Calculated properties

| compound | symmetry | case | theory | result |
|---|---|---|---|---|
| ordered Hf$_{0.75}$Ti$_{0.25}$N | Pm$\bar{3}$m | - | PBEsol | volume 11 Å³/atom |
| Sn$_2$Ge$_3$C$_3$ | P3m1 | - | r2SCAN | density 6.021 g/cm³; mean distance to the nearest neighbour 2.005 Å; lattice constant a 3.586 Å; lattice constant c 12.17 Å; mean distance from the C site to its 4 nearest neighbours 2.080 Å |
| CaCdPb | P$\bar{6}$2m | ε_[1$\bar{1}$00] = -1%, uniaxial | LAK | theoretical band gap 0.0 eV |
| LiNb$_2$O$_5$ | Cmcm | same cell size and shape as LiV$_2$O$_5$ | LDA | mean distance to the nearest neighbour 1.873 Å; mean distance from the Nb site to its first shell of neighbours 1.818 Å |